Simulation summary

1. kotoite (Mg<sub>3</sub>(BO<sub>3</sub>)<sub>2</sub>): HSE06 formation enthalpy -2.8 eV atom⁻¹
2. MgZnSi<sub>2</sub>P<sub>4</sub> [I-4, #82]: r²SCAN+rVV10 average volume per atom 20 Å³/atom
3. La<sub>2</sub>PtSi<sub>2</sub> [C2/m, #12]: r²SCAN ρ 7.55 g/cm3, ΔE vs. competing phases 70 meV atom⁻¹, cohesive energy (E<sub>coh</sub>) 5.59 eV atom⁻¹, D(E<sub>F</sub>) 0.59 per eV per atom
4. NiTaO4 [I41md]: r²SCAN+U formation enthalpy -2.2 eV atom⁻¹
5. NaLa(CO<sub>3</sub>)<sub>2</sub> [Pmc2<sub>1</sub>, #26], (010) slab: r²SCAN surface energy 0.8 J/m2
6. Mg<sub>3</sub>Al<sub>2</sub>N<sub>4</sub> [C2/c, #15]: r²SCAN net spin moment 0.0 μB per atom
7. LaNiIn4 [Cmcm], (112) surface, no spin: r²SCAN+rVV10 vacuum work function 4.0 eV
8. CsS<sub>3</sub> [P-1, #2]: HSE06 calculated direct band gap 2.75 eV
9. Au [Fm-3m]: r²SCAN, with independent particles 193 nm k value of the film 1.22, refractive index n of the film at 193 nm 1.78, film thickness required to reach an optical density of 3 at 193 nm 88 nm
10. Fe<sub>4</sub>Ni [R-3m, #166]: r²SCAN ρ 8.04 g/cm3, ΔE vs. competing phases 22 meV atom⁻¹, cohesive energy (E<sub>coh</sub>) 4.70 eV atom⁻¹, D(E<sub>F</sub>) 0.60 per eV per atom
11. Mg<sub>2</sub>InPN<sub>4</sub> [Pmn2<sub>1</sub>, #31]: HSE06 calculated E<sub>gap</sub> 3.3 eV
12. LuNi5 [P6/mmm], (21-31) surface: r²SCAN vacuum work function 4.2 eV